Computed values

Formula  Case  Method  Remark  Result
freestanding HfO₂ membrane with (110) faces and 8 cation layers, derived from the monoclinic P21/c polymorph  biaxially strained by +3%, no adsorbates  r2SCAN+rVV10  the same calculation in HSE06 missed its lab check; the k-mesh can miss a band edge  E_vac − E_VBM(bulk) averaged over both surfaces 6.14 eV
a free-standing (-111) film of 5 cation layers cut from monoclinic (P21/c) Hf0.5Zr0.5O2  Hf and Zr in alternate planes, at -3% biaxial strain, bare  one-shot HSE06 on r2SCAN+rVV10 orbitals and geometries  not checked against measurements; the k-mesh can miss a band edge  ionization energy (IE) on the side with the higher vacuum energy 7.89 eV; ionisation energy on the lower-vacuum-level side 7.81 eV; electron affinity (EA) at the higher-vacuum-level face 2.57 eV; E_EA on the low-vacuum-level side of the slab 2.48 eV; theoretical band-gap energy (counting any surface states) 5.32 eV
free-standing ZrO₂ slab (parent phase: non-polar orthorhombic Pbcn, orientation: (111), cation layers: 5)  indexed with a = 5.0 Å, b = 5.6 Å, c = 5.2 Å, no adsorbates  r2SCAN+rVV10  not checked against measurements; the Pbcn crystal isn't quite a minimum; it may have no barrier to the lower form; only metastable; the k-mesh can miss a band edge  ionisation energy I (mean of top and bottom faces) 7.05 eV; electron affinity averaged over both surfaces 2.59 eV; theoretical band-gap energy (counting any surface states) 4.47 eV